First-principles data

| Crystal | Symmetry | System | Method | Magnetic moment [μB per atom] |
|---|---|---|---|---|
| Nb2MnCo3 | P63/mmc, No. 194 | - | WC | 0.22 |
| KNiP3O9 | R3 | - | revTPSS | 0.14 |
| Nd2ZnVO6 | P4/mmm, No. 123 | - | HSE06 | 0.70 |
| MnPt5Ni6 | P4/mmm | +2% biaxial strain in the (001) plane | r²SCAN | 0.92 |